{"formula": "Zr-Mo-V compound ZrMoV4", "sg": "F-43m", "xc": "DFT (r2SCAN)", "remark": "doubtful", "electron-phonon coupling constant λ": 0.897, "electrons' mean free path at 300 K [nm]": 1.279}
{"formula": "ordered BiSeI0.5Br0.5", "sg": "Pm", "case": "+0.8% axial strain in the [001] direction", "xc": "rVV10", "lowest optical phonon at the zone centre (negative if imaginary) [cm⁻¹]": 37.50}